Simulation summary

MnFeCoNi (P3m1) / r2SCAN / average DOS within approximately ±0.2 eV of the Fermi level 0.905 states/eV per atom / average v$_F$ 2.776 10⁵ m/s / spin polarisation near the Fermi level -66.29 % / maximum spin magnetic moment on a single atom 3.487 μ_B
monoclinic VSCl (C2/m, #12) / optPBE-vdW (remark: doubtful: it includes the strain energy of another functional's geometry) / E$_f$ -1.25 eV atom⁻¹
monoclinic AuNiTe$_4$ (P2/m, #10), neutral interstitial hydrogen atom, 24-atom cell, from the pure elements / r2SCAN / defect formation enthalpy ΔH$_f$ 0.58 eV
trigonal W$_2$Nb (P$\bar{3}$m1, #164) / HSE06 / calculated VBM–CBM gap 0.00 eV
monoclinic V$_3$NbO$_{10}$ (Pm, #6) / MS1 (remark: doubtful) / CBM effective mass 1.96 m₀
orthorhombic BiAg$_{14}$Au (Amm2, #38), neutral bismuth on the silver site (site 5 of 7), 32-atom cell, from the pure elements / HSE06 (remark: doubtful: it includes the strain energy of another functional's geometry) / defect formation enthalpy ΔH$_f$ 0.24 eV
(1 1 0) tetragonal Al$_2$Co$_3$Mg surface (P4/mmm, #123), 6.1 Å film / r2SCAN / net magnetization 0.56 Bohr magnetons per atom
monoclinic AlGaInSb$_3$ (Pm, #6), lead replacing aluminum (site 2 of 2), 1 in 4 / HSE06 (remark: doubtful: it includes the strain energy of another functional's geometry) / substitution energy E$_{sub}$ 1.31 eV
YCuP, (11-20) film, about 8 Å thick (on the ordered crystal's own axes), with Co for the outermost Cu / PBEsol / workfunction 3.77 eV
tetragonal Co$_2$CrTi (P4/mmm, #123), neutral vacant titanium site, 32-atom cell / GAM (remark: doubtful) / average DOS within approximately ±0.4 eV of the Fermi level 1.057 states/eV per atom / spin polarisation near the Fermi level 22.39 % / total spin magnetic moment of the cell 31.8 μ_B / maximum spin magnetic moment on a single atom 2.408 μ_B
Ti7WCu8 (Amm2) / HSE06 / average DOS within approximately ±0.4 eV of the Fermi level 0.433 states/eV per atom
Ta2V3W (R-3m), neutral Ta vacancy, 24-atom cell / PBEsol / average DOS within approximately ±0.4 eV of the Fermi level 0.998 states/eV per atom
monoclinic V$_5$Ti (C2/m, #12) / HSE06 / average DOS within approximately ±0.2 eV of the Fermi level 1.205 states/eV per atom
monoclinic RuTaSi (P2$_1$/m, #11), neutral vacant tantalum site (next to 7 Ru and 5 Si), 36-atom cell / PBEsol / average DOS within approximately ±0.4 eV of the Fermi level 0.646 states/eV per atom
B8P6SbAs (Amm2) / PET-OMat-S (machine-learned potential) / atomic volume 12.7 Å³ per atom
tetragonal Fe$_2$CaSiP (I4mm, #107), neutral vacant calcium site, 25-atom cell, from the pure elements / r2SCAN (remark: doubtful: the cells may be in different spin or electronic states, so their differences needn't come from the stated change) / defect formation enthalpy ΔH$_f$ 2.57 eV